Computed values

Formula; Space group; Theory; Result
BaCuVTe3; Cmcm, No. 63; r2SCAN+rVV10; "number of 5p electrons per barium atom in filled states 6.0; centroid of the occupied Ba 5p PDOS (E_F = 0) -13.66 eV; number of 3d electrons per copper atom in filled states 9.8; centroid of the occupied Cu 3d PDOS (E_F = 0) -2.61 eV; number of 3d electrons per vanadium atom in filled states 3.8; centroid of the occupied V 3d PDOS (E_F = 0) -1.41 eV"
Sc4CoRh; C2/c; DFT (r2SCAN); "number of 3d electrons per scandium atom in filled states 1.8; centroid of the occupied Sc 3d PDOS (E_F = 0) -1.80 eV; number of 3d electrons per cobalt atom in filled states 8.0; centroid of the occupied Co 3d PDOS (E_F = 0) -1.89 eV; number of 4d electrons per rhodium atom in filled states 8.5; centroid of the occupied Rh 4d PDOS (E_F = 0) -2.87 eV"
C4H2O4Pb; P21/c, No. 14; r2SCAN+rVV10; "number of 2p electrons per carbon atom in filled states 2.4; barycentre of the filled part of the C 2p band referenced to the valence band edge E_v -5.01 eV; number of 2p electrons per oxygen atom in filled states 4.7; barycentre of the filled part of the O 2p band referenced to the valence band edge E_v -3.17 eV"
Ba2Pd2Cu; C2/c, No. 15; DFT (r2SCAN); "number of 5p electrons per barium atom in filled states 6.0; centroid of the occupied Ba 5p PDOS (E_F = 0) -14.13 eV; number of 4d electrons per palladium atom in filled states 9.6; centroid of the occupied Pd 4d PDOS (E_F = 0) -2.92 eV; number of 3d electrons per copper atom in filled states 9.8; centroid of the occupied Cu 3d PDOS (E_F = 0) -2.59 eV"
CaPt2GeSi; P4/nmm, No. 129; DFT (r2SCAN); "number of 5d electrons per platinum atom in filled states 9.0; centroid of the occupied Pt 5d PDOS (E_F = 0) -4.22 eV; number of 4s electrons per germanium atom in filled states 1.5; centroid of the occupied Ge 4s PDOS (E_F = 0) -9.33 eV; number of 4p electrons per germanium atom in filled states 3.1; centroid of the occupied Ge 4p PDOS (E_F = 0) -3.97 eV"
LaNb2Ge2; I4/mmm, No. 139; DFT (r2SCAN); "number of 5d electrons per lanthanum atom in filled states 2.1; centroid of the occupied La 5d PDOS (E_F = 0) -2.55 eV; number of 4f electrons per lanthanum atom in filled states 0.2; centroid of the occupied La 4f PDOS (E_F = 0) -1.74 eV; number of 4d electrons per niobium atom in filled states 4.3; centroid of the occupied Nb 4d PDOS (E_F = 0) -1.90 eV"
C2H4ClF6OSb; P21/c; r2SCAN+rVV10; "number of 2p electrons per carbon atom in filled states 2.6; barycentre of the filled part of the C 2p band referenced to the valence band edge E_v -3.84 eV; number of 2p electrons per oxygen atom in filled states 4.4; barycentre of the filled part of the O 2p band referenced to the valence band edge E_v -4.48 eV; number of 3p electrons per chlorine atom in filled states 4.8; barycentre of the filled part of the Cl 3p band referenced to the valence band edge E_v -1.59 eV"
La6IrP2S3; C2/m, No. 12; r2SCAN+rVV10; "number of 5d electrons per lanthanum atom in filled states 2.0; number of 4f electrons per lanthanum atom in filled states 0.2; centroid of the occupied La 4f PDOS (E_F = 0) -2.49 eV; number of 5d electrons per iridium atom in filled states 8.1; centroid of the occupied Ir 5d PDOS (E_F = 0) -2.62 eV; number of 3p electrons per phosphorus atom in filled states 3.8"
Gd2(CN2)NCl; Cmmm, No. 65; DFT (r2SCAN); "number of 2p electrons per nitrogen atom in filled states 3.9; barycentre of the filled part of the N 2p band referenced to the valence band edge E_v -3.44 eV; number of 3p electrons per chlorine atom in filled states 5.5; barycentre of the filled part of the Cl 3p band referenced to the valence band edge E_v -4.01 eV"
ZrCu4Al2; P21/m, No. 11; DFT (r2SCAN); "number of 4d electrons per zirconium atom in filled states 3.2; centroid of the occupied Zr 4d PDOS (E_F = 0) -2.32 eV; number of 3d electrons per copper atom in filled states 9.7; centroid of the occupied Cu 3d PDOS (E_F = 0) -3.59 eV; number of 3p electrons per aluminum atom in filled states 2.7; centroid of the occupied Al 3p PDOS (E_F = 0) -3.47 eV"
C32H34B2N4O4; P-1, No. 2; r2SCAN+rVV10; "number of 2p electrons per oxygen atom in filled states 4.9; barycentre of the filled part of the O 2p band referenced to the valence band edge E_v -4.57 eV; number of 2p electrons per nitrogen atom in filled states 3.4; barycentre of the filled part of the N 2p band referenced to the valence band edge E_v -4.12 eV"
CsKGa2Br8; R-3; r2SCAN+rVV10; "number of 4p electrons per gallium atom in filled states 1.6; number of 4p electrons per bromine atom in filled states 5.4; barycentre of the filled part of the Br 4p band referenced to the valence band edge E_v -1.08 eV"
ordered Sr3Sb1.5As0.5; P21/c, No. 14; r2SCAN+rVV10; "number of 4p electrons per arsenic atom in filled states 5.0; barycentre of the filled part of the As 4p band referenced to the valence band edge E_v -1.10 eV"
Y2Pt3Sn5; Ibam, No. 72; DFT (r2SCAN); "number of 5p electrons per tin atom in filled states 2.7; centroid of the occupied Sn 5p PDOS (E_F = 0) -3.92 eV"
Li3Fe2GaO6; P-3m1, No. 164; r2SCAN+U; "number of 3d electrons per iron atom in filled states 5.7; barycentre of the filled part of the Fe 3d band referenced to the valence band edge E_v -5.81 eV; number of 4s electrons per gallium atom in filled states 0.5; barycentre of the filled part of the Ga 4s band referenced to the valence band edge E_v -5.97 eV; number of 4p electrons per gallium atom in filled states 0.7; barycentre of the filled part of the Ga 4p band referenced to the valence band edge E_v -3.97 eV"
ScNi; Pnma, No. 62; DFT (r2SCAN); "number of 3d electrons per scandium atom in filled states 1.9; centroid of the occupied Sc 3d PDOS (E_F = 0) -1.95 eV; number of 3d electrons per nickel atom in filled states 8.9; centroid of the occupied Ni 3d PDOS (E_F = 0) -1.99 eV"